At the r²SCAN level, UCoGe (space group #194) shows a bare intraband plasma frequency ħω_p of 1.31 eV, an unscreened plasma energy (minimum over polarisation directions) of 1.25 eV, a position of the lowest plasmon resonance of 15.97 eV, a solar absorptance αs (opaque) of 46 %, a daylight transmittance of a 10 nm film of 19 % and a width of the hyperbolic region of 0.00 eV.